crystal & symmetry & case & theory & density of electronic states g(E) within roughly 0.2 eV on either side of the Fermi level [states/eV per atom] \\
\hline
Al$_{3}$Cu$_{2}$Sr$_{4}$ & C2/m & (110) face, film 7.8 angstroms in thickness & GGA-PBEsol & 0.807 \\